DFT-r2SCAN run on Zn₆Pr₂Ge₃ (0001) (space group P6̄2m, no. 189), top layer Zn₃Ge₃, then Pr₂Zn₃ finished: workfunction = 4.93 eV
DFT-r2SCAN run on B2 NiSi (110) (space group Pm3̄m, no. 221), top layer NiSi, then NiSi finished: workfunction = 4.74 eV [observed: NiSi (Pnma): work function = 4.84 eV]
DFT-r2SCAN run on ordered LaNiGe₀.₅Si₀.₅ (0001) (space group P6̄m2, no. 187), top layer La, then NiSi finished: workfunction = 3.20 eV
DFT-r2SCAN run on Ir₂Nb₅Ti (100) (space group P4̄m2, no. 115), top layer Nb₂Ir, then Nb finished: workfunction = 4.42 eV
DFT-r2SCAN run on PrSiP₃ (100) (space group Pna2₁, no. 33), top layer 2 P, then Si finished: workfunction = 4.24 eV
DFT-r2SCAN run on LaPdTl (space group P-62m), (11-21) surface, ending in half a plane of PdTl over 2 Pd finished: workfunction = 3.46 eV
DFT-r2SCAN run on La9Ru4In5 (space group I4/mmm), (101) surface, ending in Ru over 2 La finished: workfunction = 3.03 eV
DFT-r2SCAN run on In₄CuEu (001) (space group Cmcm, no. 63), top layer EuCuIn, then In finished: workfunction = 3.23 eV
DFT-r2SCAN run on Cu₄Y₃Si₄ (121) (space group Immm, no. 71), top layer Cu, then Si finished: workfunction = 3.90 eV
DFT-r2SCAN run on CaYPt4Si4 (space group P4mm), (101) surface, ending in Y (out of CaY) over PtSi finished: workfunction = 3.39 eV
DFT-r2SCAN run on ZrTi4N (space group C2/c), (100) surface, ending in half a plane of Zr over Ti finished: workfunction = 3.61 eV
DFT-r2SCAN run on SrPt2Al2 (space group I4/mmm), (001) surface, ending in Sr over Pt finished: workfunction = 2.12 eV
DFT-r2SCAN run on ScAuGe (space group P63mc), (10-12) surface, ending in Au over Ge and 2 Sc finished: workfunction = 4.05 eV
DFT-r2SCAN run on Au₂YbSi₂ (103) (space group I4/mmm, no. 139), top layer Au, then Si finished: workfunction = 4.42 eV
r²SCAN+rVV10 run on Nb₄AuP₂S₂₀ (110) (space group C2/c, no. 15), top layer 2 S (out of 3 S), then P (out of Au₂P₂) and S finished: workfunction = 5.51 eV
DFT-r2SCAN run on Ni₂FeBa₂N₂ (001) (space group Cmce, no. 64), top layer Ba, then N finished: workfunction = 1.34 eV